non-crystalline germanium-silicon-sulfur (22 at.% Ge, 44 at.% Si and 34 at.% S) | r²SCAN+rVV10 (remark: a learned potential made the glass) | mean Z*_Ge 0.61 e | mean Z*_S -1.88 e | mean Z*_Si 1.15 e
non-crystalline Si24.9Al14.6O38.1N22.4 | r²SCAN+rVV10 (remark: a learned potential made the glass) | mean Z*_Al 2.81 e | mean Z*_N -2.21 e | mean Z*_O -1.87 e | mean Z*_Si 3.21 e
non-crystalline Ta17.6Si5.8Ti4.9Hf2.1O69.6 | r²SCAN+rVV10 (remark: a learned potential made the glass) | mean Z*_Hf 5.36 e | mean Z*_O -2.34 e | mean Z*_Si 3.93 e | mean Z*_Ta 6.00 e | mean Z*_Ti 4.93 e
an amorphous solid of 14.7% Na2O, 16.2% K2O, 18.4% BaO, 50.7% P2O5 by moles | r²SCAN+rVV10 (remark: a learned potential made the glass) | mean Z*_Ba 2.64 e | mean Z*_K 1.21 e | mean Z*_Na 1.12 e | mean Z*_O -1.49 e | mean Z*_P 3.25 e
non-crystalline BCN:H (60 at.% B, 17 at.% C, 15 at.% N and 8 at.% H, mass density 2.468 g cm⁻³) | r²SCAN+rVV10 (remark: a learned potential made the glass) | mean Z*_B 1.11 e | mean Z*_C -1.77 e | mean Z*_H -0.07 e | mean Z*_N -2.37 e
non-crystalline Si23.4Zr7.6P2O67 | r²SCAN+rVV10 (remark: a learned potential made the glass; the cells have voids) | mean Z*_O -1.80 e | mean Z*_P 3.52 e | mean Z*_Si 3.38 e | mean Z*_Zr 4.40 e
non-crystalline Zr19.7Al11.1Nb3.8O65.5 | r²SCAN+rVV10 (remark: a learned potential made the glass) | mean Z*_Al 3.08 e | mean Z*_Nb 5.56 e | mean Z*_O -2.36 e | mean Z*_Zr 5.04 e
non-crystalline B25P10.7O64.3 | r²SCAN+rVV10 (remark: a learned potential made the glass) | mean Z*_B 2.42 e | mean Z*_O -1.53 e | mean Z*_P 3.52 e
non-crystalline Hf30.8Y8.7O32.1N28.4 | r²SCAN+rVV10 (remark: a learned potential made the glass) | mean Z*_Hf 4.69 e | mean Z*_N -3.24 e | mean Z*_O -2.68 e | mean Z*_Y 3.88 e
non-crystalline Hf20.2Zr9.9Al4.9Ba3O44.6N17.3 | r²SCAN+rVV10 (remark: a learned potential made the glass) | mean Z*_Al 2.88 e | mean Z*_Ba 2.88 e | mean Z*_Hf 4.75 e | mean Z*_N -3.06 e | mean Z*_O -2.54 e | mean Z*_Zr 4.85 e
non-crystalline La30.8Ti7.7O61.5 | r²SCAN+rVV10 (remark: a learned potential made the glass) | mean Z*_La 4.13 e | mean Z*_O -2.59 e | mean Z*_Ti 4.18 e
amorphous Si81La10B9 oxynitride with 77% N | r²SCAN+rVV10 (remark: a learned potential made the glass) | mean Z*_B 2.05 e | mean Z*_La 3.97 e | mean Z*_N -2.38 e | mean Z*_O -2.09 e | mean Z*_Si 3.22 e